Calculated properties

crystal	space group	theory	remark	conduction-band effective mass [m_e]
K2CsSbO4	I-4	DFT (r2SCAN)	-	0.48
CuZn2AlTe4	I-42m	DFT (PBEsol)	-	0.09
K4Li4SeS3	I4mm	DFT (PBEsol)	-	0.32
SiGe9	I-4m2	DFT (r2SCAN)	-	0.14
In2AlPTe3	Cm	DFT (r2SCAN)	-	0.14
NaSr2InBr6	R3	DFT (r2SCAN)	-	0.93
La3Au3SbAs2H3	R3	mTASK	-	0.62
Ca2ZnO3	Immm	DFT (LDA)	-	0.60
Rb2AuCl	R-3m	BLYP	-	0.46
CuHg2AlTeS3	P1	DFT (PBEsol)	doubtful: the gap is so narrow that the bands may be inverted	0.07
Cs2CdGeS4	I-4	AM05	-	0.46
K2GaO2F	P-3m1	DFT (LDA)	-	0.39
B5P2AsSb2	R3m	DFT (PBEsol)	doubtful: the gap is so narrow that the bands may be inverted	0.35
AuGa5Te8	P-42m	DFT (PBEsol)	doubtful: the gap is so narrow that the bands may be inverted	0.06
GaAl3As2PSb	Cm	optPBE-vdW	-	0.11
PSCl	P3m1	r2SCAN+D3(BJ)	doubtful	0.86